DFT results

LDA on r²SCAN+rVV10 geometries gives an O–H⁺ bonded proton at the (100)-plane 180° domain wall in Pca2₁ orthorhombic HfO2 (tetragonal motif maintained across the boundary, polar layers not offset, defect with charge +1 at (0.25, 0.75, 0.25) in the paraelectric parent cell, O site in 3-fold coordination, 51 Å² of boundary per defect) (remark: not checked against measurements; the fixed cell favours places midway through a step; uncorrected for its images' field, which can attract the wall) a defect–domain-wall binding energy (positive = attractive) of 0.016 eV. HSE06 (partly with r²SCAN force constants) + T-matrix and Boltzmann transport gives a C dopant on an In site in bixbyite In2O3 (host In site symmetry: C2, defect charge: +1, relaxed C position: off-site, akin to an interstitial-vacancy complex, free-carrier scattering: not included) (remark: the same calculation in r2SCAN missed its lab check on dopants that give free carriers; the defect's scattering is probably a little low; rough, as an atom is too loosely held to be harmonic) a defect concentration for a 10% reduction in lattice thermal conductivity at room temperature of 1.7e+19 cm⁻³ and a defect concentration for a 50% reduction in lattice thermal conductivity at room temperature of 3e+20 cm⁻³.